cesium lead fluoride (CsPbF3) (R3c, No. 161); r2SCAN meta-GGA; net spin moment: 0.00 μB per atom
Cu2Mn2SiTe5 (C2, No. 5); r2SCAN meta-GGA; ferromagnetic stabilization energy relative to the lowest competing magnetic order: -59 meV per magnetic atom
Lu2Pt3Sn3 (P6_3/mcm, No. 193); r2SCAN meta-GGA; net spin moment: 0.00 μB per atom
Ba3PbHfO6 (R-3c, No. 167); r2SCAN meta-GGA; formation energy per atom: -2.83 eV atom⁻¹
Ca3Fe2O5Br2 (I4/mmm, No. 139), transition: Néel; r²SCAN+rVV10 fit to orders, Monte Carlo; antiferromagnetic ordering temperature T_N by total-energy mapping: 714 K
Eu2RhPd (P2_1/m, No. 11); r2SCAN meta-GGA; D_calc: 8.57 g cm⁻³; formation energy with respect to competing phases: 52 meV per atom; cohesive energy (E_coh): 4.00 eV atom⁻¹; DOS at the Fermi level: 1.29 per eV per atom
La2ZnPtO6 (P21/c); DFT (PBE); formation energy per atom: -2.19 eV atom⁻¹
NaAlS2 (P-3m1, No. 164); r²SCAN+rVV10; net spin moment: 0.00 μB per atom
two-layer pseudowollastonite (calcium metasilicate); HSE06 hybrid DFT; computed band gap E_g: 6.54 eV
Rb3NaMo2O8 (P-3m1, No. 164); r2SCAN meta-GGA; formation energy per atom: -2.27 eV atom⁻¹
La2AlAs (Cmcm, No. 63); r2SCAN meta-GGA; formation energy per atom: -1.10 eV atom⁻¹
Ni2ZrAl (Fm-3m, No. 225); r2SCAN meta-GGA; D_calc: 6.95 g cm⁻³; formation energy with respect to competing phases: 31 meV per atom; cohesive energy (E_coh): 5.25 eV atom⁻¹; DOS at the Fermi level: 0.78 per eV per atom
KCr(C2O4)2·2H2O (C2/m, No. 12); r²SCAN+U; D_calc: 2.15 g cm⁻³; formation energy with respect to competing phases: 54 meV per atom
Y2Tl3Pb3 (Pmmm, No. 47); r2SCAN meta-GGA; net spin moment: 0.00 μB per atom
Rb2BiTaO6 (R-3m, No. 166); r2SCAN meta-GGA; D_calc: 7.80 g cm⁻³; formation energy with respect to competing phases: 58 meV per atom; cohesive energy (E_coh): 4.88 eV atom⁻¹
Na3Tm5Ag2Te10 (C2/m, No. 12); HSEsol (remark: 4f moments left out); net spin moment: 0.00 μB per atom
Na6Mn5Te8 (C2, No. 5); a learned potential, which relaxed it where DFT didn't; MLIP equilibrium volume V_0: 32.93 Å3/atom; formation energy ΔE_f predicted by a machine-learned interatomic potential (MLIP) for its own relaxed structure: -0.788 eV atom⁻¹; energy above the convex hull after relaxation with a machine-learned potential alone: 57 meV per atom
half-Heusler LiCaP; r²SCANh; net spin moment: 0.00 μB per atom
silver tantalate (AgTaO3) (R-3c, No. 167); HSE06 with spin-orbit coupling; computed band gap E_g: 3.46 eV
NiMnGeO4 (Imma, No. 74); r²SCAN+U; volume per atom: 10.6 Å3/atom
cesium hexafluoroantimonate (CsSbF6) (R-3m, No. 166); DFT (PBE); computed band gap E_g: 5.01 eV
KFe5CrS7 (Cm, No. 8); r2SCAN meta-GGA; D_calc: 3.64 g cm⁻³; formation energy with respect to competing phases: 79 meV per atom; cohesive energy (E_coh): 4.15 eV atom⁻¹
LiCrN2 (I-42d, No. 122); r2SCAN meta-GGA; net spin moment: 0.25 μB per atom
BaGa2Se4 (I-4, No. 82); r²SCAN+rVV10; D_calc: 4.79 g cm⁻³; formation energy with respect to competing phases: 59 meV per atom; cohesive energy (E_coh): 3.94 eV atom⁻¹; vs measured: BaGa2Se4 (SrAl2Se4 type, Cccm): density 4.78 g/cm³ (directly measured density)
PbOs2O6 (P-1); r2SCAN meta-GGA; computed direct gap E_g^dir: 0.57 eV
FePtSb (F-43m); DFT (PBE); D_calc: 10.46 g cm⁻³; formation energy with respect to competing phases: 213 meV per atom; cohesive energy (E_coh): 4.48 eV atom⁻¹
HoV2B6 (P6/mmm, No. 191); DFT (PBE); formation energy per atom: -0.71 eV atom⁻¹
MoO2(OH)2 (Fmm2, No. 42); r²SCAN+D4; net spin moment: 0.00 μB per atom
CuMn(TeO3)2 (P2_1/c, No. 14); HSE06 hybrid DFT; computed band gap E_g: 1.73 eV
CsRb3O2 (P-4m2, No. 115); r2SCAN meta-GGA; volume per atom: 27.0 Å3/atom
EuAu2InO4 (P2/m, No. 10); r2SCAN meta-GGA; B_0: 122 GPa
LuAlSe3 (P2_1/m, No. 11); r²SCAN+rVV10; formation energy per atom: -1.50 eV atom⁻¹